DFT results

VPd2Pt9 [P4/mmm] by r2SCAN → volume 15 Å³ per atom
CsSrAsBr6 [P312] by r²SCAN+rVV10 → volume 41 Å³ per atom